{"compound": "Na4SrP2", "space_group": "R-3m", "method": "PET-MAD-S 1.6 (machine-learned potential)", "remark": "without LO-TO splitting", "highest Γ-point phonon frequency [1/cm]": 265}
{"compound": "Ga2SSe2", "space_group": "Cm", "method": "SevenNet-0 (machine-learned potential)", "bulk modulus B [GPa]": 24}
{"compound": "Ti3SiN2", "space_group": "P6_3/mmc", "system": "on the lattice of Ti3GeN2", "method": "DFT-r2SCAN", "electronic density of states near the Fermi level (within about 0.4 eV) [states/eV per atom]": 0.402}
{"compound": "KHgSb", "space_group": "P6_3/mmc", "method": "DFT-r2SCAN", "V/N [A^3/atom]": 35}
{"compound": "Pb6HgSTe6", "space_group": "R3m", "method": "MACE-MPA-0 (machine-learned potential)", "E_f [eV per atom]": -0.4}
{"compound": "SnHg2ZnTe4", "space_group": "Pmm2", "method": "DFT-r2SCAN", "density ρ [g/cm3]": 6.369, "mean nearest-neighbor separation [Å]": 2.768, "unit-cell parameter a [Å]": 4.527, "lattice constant b [Å]": 10.15, "lattice constant c [Å]": 6.219, "⟨dNN⟩ (Sn site, 4-fold coordination) [Å]": 3.093}
{"compound": "MgAg2PbSe4", "space_group": "I-42m", "method": "DFT-PBEsol", "elastic tensor component C33 [GPa]": 58.33, "elastic tensor component C44 [GPa]": 17.48, "Poisson's ratio νH in the Hill approximation": 0.397, "longitudinal acoustic velocity (polycrystalline average) [km/s]": 3.338, "polycrystalline shear wave velocity [km/s]": 1.382, "Debye temperature from elastic wave velocities [K]": 154.3}
{"compound": "Pt6Ge2S", "space_group": "P-62m", "method": "MS-PBEl", "remark": "doubtful: it includes the strain energy of another functional's geometry", "E_f [eV per atom]": -0.1}